DFT results

| formula | case | functional | remark | electron-impact ionization rate coefficient (Maxwellian electrons, kT = 2 eV) [m³/s] | electron-impact ionization rate coefficient (Maxwellian electrons, kT = 3 eV) [m³/s] | electron-impact ionization rate coefficient (Maxwellian electrons, kT = 5 eV) [m³/s] | electron-impact ionization rate coefficient (Maxwellian electrons, kT = 10 eV) [m³/s] |
|---|---|---|---|---|---|---|---|
| gaseous AlCl2(hfac) | name: dichloro(hexafluoroacetylacetonato)aluminium | binary-encounter-Bethe (BEB) theory on Hartree-Fock orbitals with an ωB97M-V threshold | not checked against measurements | 1.8e-16 | 2e-15 | 1.7e-14 | 1.1e-13 |